RuZnSn4 in I4/mcm, #140 by HSE06 (remark: doubtful) => density of states within about 0.4 eV of the Fermi level 0.222 states/eV per atom